DFT results

crystal  system  method  length of the shortest adsorbate-to-surface O-Nb bond [angstrom]
OH on clean Nb(110)  adsorbed without dissociation, 0.81/nm²  rev-vdW-DF2  2.21